Calculated properties

[r2SCAN] FeRuNi2Au4 in P4mm, (1,1) superlattice (remark: doubtful: the cells may be in different spin or electronic states, so their differences needn't come from the stated change): E_form = 0.11 eV atom⁻¹
[HSE06] Pt2B in Pnnm: DOS within ~0.4 eV of E_F = 0.190 states/eV per atom, highest Γ-point phonon frequency of the simulation cell = 603.2 1/cm
[PET-OMat-S (machine-learned potential)] WAl5 in P6322: V/N = 15.4 Å³ per atom
[MS2] Pd2CuNiIn4Bi2 in P3m1, 2 + 2 superlattice: DOS within ~0.4 eV of E_F = 0.450 states/eV per atom
[r2SCAN+D3(BJ)] Cu3In in I4/mmm: DOS within ~0.4 eV of E_F = 0.269 states/eV per atom
[HSE06] Cs2PdBiSb in C2/m, (2,2) superlattice: E_form = -0.57 eV atom⁻¹
[BEEF-vdW] YHoGa4 in F-43m, (1,1) superlattice: DOS within ~0.4 eV of E_F = 1.140 states/eV per atom, DOS spin polarization near E_F = -56.82 %, maximum site-projected spin moment = 3.420 μ_B
[MACE-MPA-0 (machine-learned potential)] Ti2W4MnCo in P21/m, (2,2) superlattice: VRH shear modulus G = 72.92 GPa, Young's modulus (Voigt–Reuss–Hill average) = 197.9 GPa, Voigt-Reuss-Hill Poisson ratio ν_VRH = 0.357, aggregate compressional wave velocity V_P = 4.991 km s⁻¹, aggregate shear-wave velocity V_S = 2.352 km s⁻¹, Debye characteristic temperature from elastic data = 320.4 K
[RPA@r2SCAN] ordered Sn0.5Ge0.5O2 in Cmmm: E_form = -1.85 eV atom⁻¹
[HSE06] HgAsP in Pmma, (1,1) superlattice (remark: doubtful: it includes the strain energy of another functional's geometry): E_form = 0.08 eV atom⁻¹
[r2SCAN] Hf2Ti2In2AlGa in Pmm2, (1,1) superlattice: crystallographic density D_x = 8.698 g/cc, mean nearest-neighbour (NN) spacing = 2.861 angstrom, lattice parameter along the a axis = 2.969 angstrom, length of lattice vector b = 5.957 angstrom, length of lattice vector c = 8.410 angstrom, mean interatomic distance between aluminum and its 12 nearest neighbouring atoms = 2.892 angstrom
[HSE06] ZnSiSbAs in C2, 3 + 3 superlattice: E_form = -0.13 eV atom⁻¹
[PET-MAD-S 1.6 (machine-learned potential)] TiWRu6Al4 in Pmma, (2,2) superlattice: E_form = -0.66 eV atom⁻¹
[PBEsol] Cu2TlInSe4 in I-4, (1,1) superlattice: V/N = 24.5 Å³ per atom
[SevenNet-0 (machine-learned potential)] TbYCuInC in Pmmm, (1,1) superlattice: bulk modulus K = 84 GPa
[rev-vdW-DF2] InSb2Te4, sheet, two layers, turned 180°, Te over a deeper Te: vacuum work function = 4.85 eV